BiMoO4 (P-1)
functional: a learned potential, on slabs that it relaxed and DFT didn't
weighted surface energy ⟨γ⟩ from the Wulff construction (slabs optimised with an ML potential, not with DFT): 0.58 J/m²
area fraction of the dominant facet family in the Wulff shape (MLIP-relaxed slabs, no DFT relaxation): 14 %
equilibrium crystal shape (ECS) flatness (slabs relaxed by ML potential, not DFT): 1.09
Wulff shape elongation (MLIP-relaxed slabs, no DFT relaxation): 1.13
Wulff shape sphericity (MLIP-relaxed slabs, no DFT relaxation): 0.946

CaRh6Si4 (P-6m2)
functional: a learned potential, on slabs that it relaxed and DFT didn't
weighted surface energy ⟨γ⟩ from the Wulff construction (slabs optimised with an ML potential, not with DFT): 2.31 J/m²
area fraction of the dominant facet family in the Wulff shape (MLIP-relaxed slabs, no DFT relaxation): 41 %
equilibrium crystal shape (ECS) flatness (slabs relaxed by ML potential, not DFT): 1.04
Wulff shape elongation (MLIP-relaxed slabs, no DFT relaxation): 1
Wulff shape sphericity (MLIP-relaxed slabs, no DFT relaxation): 0.97